DFT-PBEsol predicts that the band of the bend of NH bonded to Al and Hf (mixed with the antisymmetric Al-N stretch of NH bonded to three Al; the lower in wavenumber of 2 such; one mode per cell) at the reacting site after the step N-H* + Hf(NEtMe)4 → N-Hf(NEtMe)3* + HNEtMe on saturated AlN(10-10) with one Al–NH<sub>2</sub> bond per topmost Al and one N–H bond per topmost N (supercell cross-section 0.9 nm²) (remark: the product may have lower forms) has a harmonic wavenumber of 670 cm-1.
PBEsol on HSE06 geometries predicts that Co replacing Mg (Co<sub>Mg</sub>) in MgO (charge +2, spin 1/2, about D3d symmetry, nucleus: Mg with 6 O at 2.07 to 2.13 Å, 2.99 Å from the atom with the most spin, mean of 12 alike) (remark: a mean over unlike nuclei or directions; another electronic state than HSE06's; the isotropic part lacks core polarization) has an isotropic ²⁵Mg hyperfine coupling a of -0.37 MHz and an axial ²⁵Mg hyperfine coupling b (A∥ = a + 2b) of -0.23 MHz.
DD-PBE0 on HSE06 geometries gives Cd replacing Ga next to Sn replacing Ga (Cd<sub>Ga</sub>–Sn<sub>Ga</sub>) in GaN (charge +1, spin 1/2, about Cs symmetry, nucleus: Ga with 4 N at 1.92 to 1.98 Å, 5.2 Å from the atom with the most spin, mean of 2 alike) (remark: the isotropic part lacks core polarization) an isotropic ⁶⁹Ga hyperfine coupling a of -16.0 MHz and an axial ⁶⁹Ga hyperfine coupling b (A∥ = a + 2b) of 2.75 MHz.
r2SCAN+rVV10 predicts that an As• defect bonded to one each of Al, Ga and In near the Al<sub>2</sub>O<sub>3</sub>/In<sub>0.5</sub>Ga<sub>0.5</sub>As(001) (As-terminated) interface (1.1 Å into the In0.5Ga0.5As from interface 1, the upper As-terminated (001) face of In0.5Ga0.5As against Al2O3, total charge 0, reaction: As-H + H2O → As-OH + H2) (remark: one path at one site in one model; an end point may not be fully relaxed; may include a change elsewhere in the stack; more than one step, with one saddle converged; not checked against measurements) has a forward barrier of 1.78 eV.